hcp Ru [P63/mmc, no. 194], (10-10) surface plane, 4.7 Å film by PBE => density of states within about 0.2 eV of the Fermi level 1.438 states/eV per atom
HfZrN2 [P-6m2], (11-20) surface, 4.8 Å film by r2SCAN => density of states within about 0.2 eV of the Fermi level 0.634 states/eV per atom
W2B [I4/mcm, no. 140], (101) surface plane, 3.6 Å film by PBE => density of states within about 0.2 eV of the Fermi level 0.709 states/eV per atom
ZrNiSi2 [Pmn21], (100) surface, 3.8 Å film by PBEsol (remark: doubtful) => density of states within about 0.2 eV of the Fermi level 0.425 states/eV per atom